Computed values

RhAl5 [R-3c] by MACE-MPA-0 (machine-learned potential) -> enthalpy of formation -0.34 eV per atom
TiAl [P-6m2] by DFT-PBE -> enthalpy of formation -0.25 eV per atom [measured: TiAl (δ): formation enthalpy -73.9 kJ/mol]
NbZr2HfO8 [P-4m2, #115] by DFT (LDA) (remark: doubtful: it includes the strain energy of another functional's geometry) -> enthalpy of formation -3.56 eV per atom
GaBAsP [R3m, #160] by PET-OMat-S (machine-learned potential) (remark: doubtful: it includes the strain energy of another functional's geometry) -> enthalpy of formation -0.11 eV per atom
Hf2Si4C5 [R-3m, #166] by rev-vdW-DF2 (remark: doubtful: it includes the strain energy of another functional's geometry) -> enthalpy of formation -0.26 eV per atom
Al3Ga2InN6 [P31m, #157] by PBE+D3 -> enthalpy of formation -0.88 eV per atom
Sr2AlTaO6 [P4/mmm] by PW91 -> enthalpy of formation -3.17 eV per atom
ReMoS4 [P-6m2, #187] by DFT (LDA) (remark: doubtful: it includes the strain energy of another functional's geometry) -> enthalpy of formation -0.77 eV per atom
Bi2LiRbO4 [C2, #5] by DFT-PBE -> enthalpy of formation -1.36 eV per atom
Ga3In2NAs4 [R3m, #160] by DFT-PBE -> enthalpy of formation -0.18 eV per atom
Sn2Sr2As3Cl3 [Cm, #8] by DFT-PBE -> enthalpy of formation -1.05 eV per atom
SnAgLi2 [F-43m, #216] by PET-MAD-S 1.6 (machine-learned potential) -> enthalpy of formation -0.38 eV per atom